Simulation summary

TlLaSe2 (R-3m); DFT-HSE06; calculated bandgap: 2.1 eV
rhombohedral NaSr2IO6 (R-3, no. 148); a symmetry test for piezoelectricity; unsigned longitudinal piezoelectric modulus d in the c direction: 0.0 pC/N; maximum thickness-extensional electromechanical coupling k_t²: 0.0 %; d_33,max: 0.0 pC/N; e_33,max: 0.00 C/m²; maximum effective transverse piezoelectric coefficient e31,f: 0.00 C/m²; piezoelectric voltage coefficient g_33 along the direction of its maximum: 0 mV m/N
monoclinic ordered AgAlTe1.5S0.5 (C2, no. 5); DFT-HSE06; calculated bandgap: 2.2 eV
monoclinic BaP2TeO8 (C2/m, no. 12); DFT-r2SCAN; net magnetic moment μ: 0.0 Bohr magnetons per atom